fully strained Al0.25Ga0.75N on (0001) GaN, Ga atom (bonded to 1 H at 1.84 Å and 4 N at 1.98 to 2.04 Å; bonded to the added H; 4.2 Å into the Al0.25Ga0.75N from the interface at the Ga face (0001) of GaN) (the higher in binding energy of 2 such) at interstitial H (charge -1; 4.8 Å into the Al0.25Ga0.75N from the interface at the Ga face (0001) of GaN) in a stack; HSE06 (remark: one small model of the interface; the alloy is an ordered stand-in); intrinsic-atomic-orbital (IAO) charge of Ga (ground state): 0.82 e
bare Ru(0001) surface, reaction [C3H8N]* + HfCp(NMe2)3 → NMe2* + [C3H8N]Hf(C5H5)(NMe2)2* (HfCp(NMe2)3 = (cyclopentadienyl)tris(dimethylamido)hafnium) at a full inhibitor layer of trimethylamine (bound by NMe3 → C3H8N* + ½ H2; 3.2 per nm²), surface cell area 1.57 nm²; r2SCAN+rVV10 (remark: an unconfirmed saddle); reacting Hf-N distance at the transition state (shorter of two): 2.35 Å; reacting Hf-N distance at the transition state (longer of two): 2.64 Å; reacting N-Ru distance at the transition state: 2.63 Å
gaseous Si(OH)2(OMe)2, name: dihydroxydimethoxysilane; ωB97M-V without VV10//ωB97X-D3(BJ); dipole moment: 0.24 D
RuSi (Pm-3m), free-standing 0.81 nm diameter [100] nanowire, 12 atoms/cell, cell formula Ru6Si6; r2SCAN (remark: not checked against measurements; magnetic here, unlike the bulk, perhaps spuriously); excess energy over the bulk crystal (0 K): 0.891 eV/atom; excess energy per nominal surface area (0 K): 2.32 J/m²
gas-phase dissociative attachment (e + W(PF3)3 → PF3 + W(PF3)2⁻); B2GP-PLYP-D3(BJ)//ωB97X-D3(BJ) (remark: not checked against measurements); thermochemical threshold energy at 0 K: 1.03 eV
monoclinic O2Zr, oxygen vacancy (V(O)), charge 0, on the O site with 4 Zr at 2.15 to 2.27 Å, atom: O with 4 Zr at 2.12 to 2.34 Å, 2.5 Å from the defect; r2SCAN ΔSCF (remark: such values missed their lab check); core-level O 1s binding-energy shift (relative to the same site in the perfect crystal): 0.09 eV; core-level O 1s binding-energy shift (relative to the mean over O's sites in the perfect crystal): 0.31 eV; initial-state part of the O 1s shift (relative to the same site in the perfect crystal): 0.18 eV; final-state (screening) part of the O 1s shift (relative to the same site in the perfect crystal): -0.09 eV
Rh3Sb surface alloy on Rh(111), confined to the top layer; RPBE (remark: the added element's arrangement is assumed); work function: 4.57 eV
gas-phase reaction Zr(OEt)4 → Zr(OEt)3 + OEt; PBE0-D3(BJ) (remark: not checked against measurements); bond dissociation enthalpy at 298 K: 449.9 kJ/mol; reaction entropy at 298 K and 1 bar: 215 J/(mol K)
gas-phase reaction InMe2(SiMe3) → InMe2 + SiMe3; PBE0-D3(BJ) (remark: not checked against measurements); bond dissociation enthalpy at 298 K: 245.8 kJ/mol; reaction entropy at 298 K and 1 bar: 158 J/(mol K)
gaseous [V(SH)4]2; ωB97M-V//PBE0-D3(BJ) (remark: a ground state's spin is unsure); ground-state spin multiplicity: 3
the gas-phase reaction Sn(tBu)Cl3 → SnHCl3 + Me2C=CH2; PBE0-D3(BJ) (remark: not checked against measurements); activation enthalpy at 298 K (one step): 309.6 kJ/mol; activation entropy at 298 K and 1 bar (one step): 0 J/(mol K)
CeO2 (Fm-3m), fluorite-type structure, in tension along [111], other stresses relaxed; r2SCAN; distance between the Ce-O neighbours that the load stretches most (at 12.5% tensile strain): 2.670 Å; distance between the Ce-O neighbours that the load stretches most (at 15% tensile strain): 2.741 Å; distance between the Ce-O neighbours that the load stretches most (at 17.5% tensile strain): 2.814 Å; distance between the Ce-O neighbours that the load stretches most (at 20% tensile strain): 2.886 Å